Computed values

monoclinic Ti4RuIrSi4 (C2/m) by GGA-PBEsol → electronic DOS in a window of about ±0.4 eV centered on the Fermi energy 0.725 states/eV per atom, shear modulus (VRH average) 97.46 GPa, Young's modulus E in the Hill approximation 249.3 GPa, highest phonon frequency at q = 0 for the cell used in the calculation 516.5 1/cm, E_mix (ref. Ti2IrSi2 and Ti2RuSi2, both Immm) -0.677 meV atom⁻¹, isotropic Poisson ratio (VRH) 0.279
trigonal Sr3NbSn2O9 (P-3m1), fixed Ba3NbSn2O9 cell by HSE → electronic DOS in a window of about ±0.4 eV centered on the Fermi energy 0.131 states/eV per atom